Calculated properties

Compound; Symmetry; Method; Result
Mn(BH4)2; I4_1/acd; r2SCAN meta-GGA; "quadrupole coupling size (B) 0.387 MHz; highest NQR line (B) 0.194 MHz"
RbSrMnI5; C2/c; r2SCAN+U+rVV10; "quadrupole coupling size (Sr) 35.7 MHz; highest NQR line (Sr) 5.93 MHz; field gradient Vzz (Mn) -1.26 ×10²¹ V/m²; field gradient's asymmetry (Mn) 0.37; quadrupole coupling size (Mn) 10.1 MHz; highest NQR line (Mn) 2.95 MHz"